optPBE-vdW run on Au4Cu5Ni (space group P4/mmm, No. 123) finished: N(E) within ~0.2 eV of EF = 0.356 states/eV per atom